At the PBE level, Cu₃Ga in P6₃/mmc, No. 194 shows a volume per atom of 13 Å3/atom.
At the PBE+D3 level, Li3AlGa2O6 in C2/m shows an average electron effective mass of 0.22 m_e.
At the r2SCAN level, F₂Pb(001) in P4₁2₁2, No. 92 (6.0 Å film) shows a conduction band minimum below the vacuum level of 1.7 eV.
According to TPSS, BrH₄N phase IV(110) (5.6 Å film) (remark: doubtful: it includes the strain energy of another functional's geometry) has a specific surface energy of 0.1 J/m2.
According to PBE, P substituting for S in TaMoS2Se2 in P-6m2 (1 in 8) (remark: doubtful: it includes the strain energy of another functional's geometry) has a ΔE_sub of 1.4 eV.
According to PBEsol, Al6As3SbP2 in Cm (remark: doubtful) has an average electron effective mass of 0.31 m_e.
According to PBE0@PBE, a film, in (110) orientation, of As₂Cd₂O₇ (about 11 Å thick) has an IP of 9.0 eV.
According to LDA, AsGa₃In₃Sb₅ in Cm, No. 8 has a calculated VBM–CBM gap of 0.0 eV.
According to revTPSS, As₂GaIn₂P(010) in Cm, No. 8 (4.2 Å film) has an IP of 5.2 eV.
At the HSE06@PBE level, N₂NbSY(112̄0) in P6̄m2, No. 187 (5.5 Å film) shows a calculated VBM–CBM gap of 2.1 eV.
According to r²SCAN+rVV10, Sn substituting for Bi (site 1 of 3) in Bi3SbSe3Te3 in P1 (1 in 9) (remark: doubtful: it includes the strain energy of another functional's geometry) has a ΔE_sub of 0.2 eV.
According to LDA, Bi substituting for Te (next to 1 Cd and 3 Hg) in HgCd2STe2 in P3m1 (1 in 8) (remark: doubtful) has a cell spin magnetic moment of 0.002 μ_B and a largest single-site spin moment (m_max) of 0.000 μ_B.
At the PBE level, marcasite-type NiSb₂(010) (15.9 Å film) shows a workfunction of 4.4 eV.
At the r2SCAN level, Mo substituting for Zr in HfZrN2 in R-3m (1 in 7) shows a mean density of states in a window of roughly ±0.4 eV centred on E_F of 0.322 states/eV per atom.
According to PBE, Cu₄O₁₀SSe in Cm, No. 8 has a ρ_calc of 4.182 g/cm^3, a mean nearest-neighbour distance of 1.712 Å, a cell parameter a of 9.594 Å, a b-axis lattice constant of 6.512 Å, a c-axis length of 8.023 Å and a β angle of the conventional unit cell of 123.7 deg.
According to PBEsol, AlIn₃P₄(010) in Cm, No. 8 (10.3 Å film) has a conduction band minimum below the vacuum level of 4.3 eV.
At the PBE level, HfGa2-type Al₂Ti(001) (6.0 Å film) shows a mean density of states in a window of roughly ±0.2 eV centred on E_F of 0.425 states/eV per atom.
At the PBE level, a film, in (110) orientation, of CsI (about 10 Å thick, with Tl for the outermost Cs) shows a conduction band minimum below the vacuum level of 3.8 eV.
At the PBE level, tetragonal ClOY(100) in P4/nmm, No. 129 (3.9 Å film) shows a mean nearest-neighbour distance of 2.404 Å, a separation of the film's two opposite outermost atomic planes of 2.913 Å and a minimum atomic pair distance r_min of 2.166 Å.
According to LDA, the (11-20) surface of InGa2SbAs2 in P3m1 (6.4 Å film) has a calculated VBM–CBM gap of 0.3 eV.
According to r²SCAN+D3(BJ), a free-standing 2D crystal of NbS₈W₃ in Cm, No. 8 (1 layer) has an enthalpy of formation of -1.0 eV/atom.
According to r²SCAN+D3(BJ), O₄Sn₃Zn in Pmm2, No. 25 has an enthalpy of formation of -1.4 eV/atom.
At the PBEsol level, B11 AgZr(100) (8.6 Å film) shows a mean nearest-neighbour distance of 2.858 Å, a separation of the film's two opposite outermost atomic planes of 6.843 Å and a minimum atomic pair distance r_min of 2.827 Å.
At the PBE level, neutral interstitial Li (Liᵢ) in O₃SrTi in P4mm, No. 99 (40-atom cell) shows a largest displacement of a host atom of 0.418 Å.